Calculated properties

According to DFT-r2SCAN, NpP in Fm-3m has a per-atom electron population of the occupied Np(6d) states of 2.3, a per-atom electron population of the occupied Np(5f) states of 4.0, a Np 5f-band center vs. E$_{F}$ (occupied states) of -0.84 eV, a per-atom electron population of the occupied P(3p) states of 3.6 and a P 3p-band center vs. E$_{F}$ (occupied states) of -2.60 eV.